Computed values

With r2SCAN, we obtain for Hf3Al3N [Fd-3m] a shear modulus of 100 GPa and a Young's modulus of 246 GPa.
With r2SCAN, we obtain for Mn₂Co₃Al [P3̄m1] a shear modulus of 117 GPa and a Young's modulus of 294 GPa.
Calculations on ZrAgZn [P6₃/mmc] with r2SCAN yield a shear modulus of 43 GPa and a Young's modulus of 114 GPa.
Calculations on HfV₂O₆ [C2/m] with r2SCAN+U yield a shear modulus of 41 GPa and a Young's modulus of 105 GPa.